{"compound": "MgNi3Si2", "space_group": "Imm2", "method": "r²SCAN", "bulk resistivity at room temperature [uOhm cm]": 26.5}
{"compound": "RbMoSbO6", "space_group": "Imma", "method": "DD-RSH-CAM with spin-orbit coupling", "computed electronic band gap [eV]": 4.55}
{"compound": "CuMg2InS4", "space_group": "I-42m", "method": "r²SCAN", "bulk modulus B [GPa]": 66}
{"compound": "FeSi-type RuGe", "method": "HSE", "V/N [Å³ per atom]": 14.1}
{"compound": "MgGa2N2", "space_group": "R-3m", "method": "r²SCAN", "E_f [eV per atom]": -0.66}
{"compound": "ThHg2", "space_group": "P63/mmc", "method": "r2SCAN, with independent particles", "imaginary refractive index k of the film at 365 nm": 2.48, "thin-film refractive index (n) at λ = 365 nm": 2.28}
{"compound": "GeSb4S4", "space_group": "P-3m1", "method": "r2SCAN+D4", "E_f [eV per atom]": -0.15}
{"compound": "HgIn4As4Se", "space_group": "R3m", "method": "HSE06+D3", "computed min. direct gap [eV]": 0.44, "computed band gap with SOC [eV]": 0.30, "calculated density [g/cc]": 6.27, "energy relative to the most stable decomposition products [meV atom⁻¹]": 8}
{"compound": "NaAgGa6", "space_group": "P4/mmm", "system": "(201) surface", "method": "r²SCAN", "specific surface energy [J m-2]": 0.71}
{"compound": "Ca5Al2Sb6", "space_group": "Pbam", "method": "r2SCAN+rVV10", "calculated density [g/cc]": 4.35, "energy relative to the most stable decomposition products [meV atom⁻¹]": -20, "cohesive energy [eV per atom]": 3.66, "measured": "density = 4.26 g/cm³ (Ca5Ga2As6 type, single crystal, directly measured density, not X-ray)"}
{"compound": "Mg2MnNb2O8", "space_group": "C2/c", "method": "r2SCAN+U, with HSE06's ε∞", "maximum phonon frequency ω_max at Γ (with NAC) [cm-1]": 862}
{"compound": "Mg3Ni2O4(O2)", "space_group": "C2/m", "method": "r²SCAN", "G-modulus [GPa]": 91, "elastic modulus [GPa]": 231}
{"compound": "Ba3Al2Sb4", "space_group": "Pnma", "method": "HSEsol", "E_f [eV per atom]": -0.92}
{"compound": "Ca2LaRh", "space_group": "Cmcm", "system": "(001) slab", "method": "r²SCAN", "specific surface energy [J m-2]": 0.58}
{"compound": "monoclinic ScOF", "method": "G0W0 with the Bethe-Salpeter equation (from r2SCAN)", "lowest direct excitonic transition energy from G₀W₀ and the Bethe–Salpeter equation [eV]": 6.21, "computed exciton binding energy included in the optical gap [eV]": 1.37}
{"compound": "NbPt2", "space_group": "Immm", "system": "(013) surface", "method": "r²SCAN", "work function [eV]": 4.80}